Simulation summary

When the aqueous equilibrium [Hf(OH)4(H2O)2] + C4H4O4 + H2O ⇌ [Hf(C4H2O4)(OH)2(H2O)5] (ligand, in any protonation state: maleate) is calculated with PBE0-D3(BJ)/SMD//B3LYP-D4 with 12 explicit outer waters (remark: not checked against measurements, and ωB97M-V/SMD's mean absolute error on binding constants is 2.5 log units), the log10(Keq) at T = 25 °C is 5.7.

We ran PBEsol ΔSCF on r2SCAN+rVV10 geometries on a C atom (in C6H18HfN3; bonded to 3 H and N; one of 6 alike) of the adsorbed product of the step O-H* + Hf(NMe2)4 → O-Hf(NMe2)3* + HNMe2 on Si0.5Ge0.5(100), with OH on each dimer's Si and H on its Ge, on alternate sides of the row (coverage 0.82 per nm²) (remark: not checked against measurements; one random arrangement of the alloy; the product may have lower forms) and found that its C 1s core-level shift (CLS) vs. C bonded to 3 H and N in gas-phase TDMAH, averaged over 8 such atoms is -0.60 eV.

We ran DLPNO-CCSD(T)/CBS//B3LYP-D4 plus ωB97M-V/SMD solvation on the aqueous cleavage of the Si-C bond of SiF3-CH2OH (a cluster model of a low-k film, as made or after a plasma) by HF (3 further explicit waters, etchant at 1 mol/L, associative path) (remark: this method missed its lab check) and found that its complexation free energy at 25 °C (reactant complex minus separated reactants) is 28.8 kJ mol⁻¹, its ΔG‡(TS1) relative to separated reactants (Si–F formation + 2 H transfers, 25 °C) is 41.1 kJ mol⁻¹, its Gibbs free energy change for forming the intermediate adduct from the separated reactants at 25 °C is 2.3 kJ mol⁻¹, its Gibbs energy of the second transition state relative to the separated reactants (Si-O forms, Si-C breaks and 3 H transfers, 25 °C) is 132.4 kJ/mol and its product-complex free energy at 25 °C, referenced to the free reactants is -108.5 kJ mol⁻¹.

We ran HISS on a scandium-on-gallium substitution paired with a beryllium-on-gallium substitution in wurtzite GaN [P63mc] (total magnetic moment 1 μB for q = 0 and 0 μB for q = -1) and found that its mass-weighted displacement ΔQ between charge states 0 and -1 is 2.99 amu^½ Å and its largest single-atom relaxation between charge states 0 and -1 is 0.45 Å.